Simulation summary

Crystal	Symmetry	Theory	Density of electronic states g(E) within roughly 0.2 eV on either side of the Fermi level [states/eV per atom]
Cu6InSn	Fm-3m	GGA-PBEsol	0.283